DFT results

## substitutional N on the O site in amorphous In-Ga-O (In:Ga = 1:1), O site with bonds to Ga (1.84, 1.84 Å) and In (2.18 Å) before defect formation, εF at the CBM, μ = ½E(N2) and ½E(O2)
HSE06 (relaxed in HSE06) results
remark: a learned potential made the glass; not checked against measurements, and a related check on crystals missed; one site in one model
defect formation energy, q = 0: 4.54 eV
defect formation energy, q = -1: 4.11 eV

## Si, Ta interstitial defect, charge +1, spin 1, about C3v symmetry, nucleus: Si with 4 Si at 2.34 to 2.46 Å and 1 Ta at 2.81 Å, 2.81 Å from the atom with the most spin, mean of 3 alike
hybrid DFT (HSE06) results
remark: the ground state is unsure; sensitive to the k-mesh; the isotropic part lacks core polarization
A_iso(²⁹Si): 1.59 MHz
axial component b of the ²⁹Si hyperfine tensor (A∥ = a + 2b): -2.40 MHz

## gas-phase dissociation Ge(OEt)3⁺ → Ge(OEt)2 + OEt⁺ (rearranged)
ωB97M-V//ωB97X-D3(BJ) results
remark: not checked against measurements
dissociation energy at 0 K: 0.90 eV

## CZr [Fm-3m], Ru interstitial defect
RPBE on r2SCAN geometries results
remark: not checked against measurements
heat of solution of Ru from bulk ruthenium: 7.31 eV

## gas-phase reaction IrHCl2 → IrCl + HCl
ωB97M(2)//PBE0-D3(BJ) results
remark: not checked against measurements; spin-orbit coupling is treated only roughly
ΔrH(298 K): 243.3 kJ/mol

## methyl-terminated OSG (SiCOH) with Me/Si ≈ 0.67 (Si27C18O45H54 cell), reaction Si-CH3 + H2S → Si-SH + CH4 of one molecule with one Si-CH3 bond, arithmetic mean across 3 typical bonds
r2SCAN+rVV10 results
remark: barely checked against measurements; the glass is a bond-switching model; probably about 0.2 eV too low, to judge by coupled cluster on molecules
transition-state energy relative to the gas-phase molecule and pristine glass: 2.23 eV
energy barrier relative to the most stable pre-reaction complex at the bond: 2.52 eV

## beta-N4Si3, Ca-on-Si substitution, using elemental reference phases for the atomic chemical potentials
hybrid DFT (HSE06) results
remark: not checked against measurements
formation energy with the Fermi level at midgap: 3.56 eV
energetically most favorable charge state, Fermi level halfway between VBM and CBM: -2 e
E_f(q = 0, EF = E_VBM): 6.52 eV
E_f(q = -1, EF = E_VBM): 7.53 eV
E_f(q = -2, EF = E_VBM): 9.33 eV

## clean TiN(100), reaction [C4H7O]* + Ru(EtCp)(dmpd) → dmpd* + [C4H7O]Ru(EtCp)* (Ru(EtCp)(dmpd) = (2,4-dimethylpentadienyl)(ethylcyclopentadienyl)ruthenium) at a full inhibitor layer of butanal (bound by butanal → C4H7O* + ½ H2; 5.6 per nm²), less one molecule per cell,, 1.78 nm² supercell, gas pressure 10 Pa
transition-state theory on r2SCAN+rVV10 results
remark: not checked against measurements; a structure isn't fully relaxed; from a constrained structure, not a true saddle; with estimated vibrations
Arrhenius activation energy of the surface reaction starting from the adsorbed state at 250 °C: 4.83 eV
log10 of the prefactor of the reaction from the adsorbed state in s⁻¹ at 250 °C: 13.6
common logarithm of the forward reaction rate coefficient (per second, from the adsorbed state) at 250 °C: -33.0
log10 of the probability of reaction per gas-surface collision at 250 °C: -45.3

## neutral loss of CHI2 from rearranged gaseous CHFI2⁺ yielding F⁺
ωB97M-V//ωB97X-D3(BJ) results
remark: not checked against measurements
dissociation energy at 0 K: 12.61 eV

## C(0001) (graphite), one impact of a neutral 5 eV Ar atom, θi = 45° from the normal, impact parameters b1 = 1.26 Å and b2 = 0.43 Å (both top-layer C), Ts = 0 K, at F_max on the projectile
PBEsol on r2SCAN geometries results
remark: not checked against measurements; one trajectory, not a mean
PE vs. resting slab + distant projectile: 1.56 eV

## Al(CH3CH(CH2)CH3)3 adsorbed on Al/Co-terminated CoAl(110)
optB88-vdW//rev-vdW-DF2 results
remark: the same calculation in rev-vdW-DF2 missed its lab check on binding energies; some starts fell apart, so it may be short-lived
harmonic-oscillator adsorption free energy at 10 Pa, 200 °C: -0.45 eV
harmonic-oscillator adsorption free energy at 10 Pa, 300 °C: -0.13 eV
harmonic-oscillator adsorption free energy at 10 Pa, 400 °C: 0.18 eV

## alpha-Al2O3 [R-3c], Pb-on-Al substitution
hybrid DFT (HSE06) results
remark: a charge may not be stable; this method missed its lab check on levels
zero-phonon line (ZPL) for hole capture at q = 0: 4.13 eV
lattice relaxation energy for hole capture by the 0 charge state: 1.40 eV
average phonon energy for hole capture in charge state 0: 77 meV
S (Huang–Rhys, lower bound) for h⁺ capture at q = 0: 18.1
classical energy barrier for hole capture by multiphonon emission at charge 0: 1.32 eV
PL peak position for radiative hole capture by the 0 charge state: 2.72 eV